Sc4Al3N7 [R-3m] (-4.5% biaxial strain in the (0001) plane) was studied in HSE06 hybrid DFT, where its calculated minimum direct band gap equals 2.366 eV.